Simulation summary

With r²SCAN+rVV10, we obtain for a rearranged form of bare β-Si3N4(0001), after replacing 2 N by 3 O at 2.7 places per nm² (1.50 nm² cell) (remark: a rebuilt layer, which a real surface needn't reach) a Q_Bader (mean, before modification) of surface Si that ends up bonded to 1 added O of 3.17 e, a mean Bader charge of surface Si bonded to 1 added O, after modification of 3.21 e, an initial mean bond distance to back-bonded N neighbors, intact bonds, for surface Si that takes up 1 added O of 1.749 angstrom and an average backbond length to N after the modification for surface Si bound to 1 of the added O (intact backbonds only) of 1.731 angstrom.